Within rVV10, ordered Hf₃Te₀.₅Se₁.₅ [Amm2] (+1.5% biaxial strain in the (001) plane, other dimensions held) (remark: without LO-TO splitting) is found to have a highest-frequency Γ mode without LO–TO splitting of 189 1/cm.
Within hybrid DFT (HSE06), In₂Ga₃SbAs₄ [R3m] is found to have a theoretical VBM–CBM gap of 0.00 eV.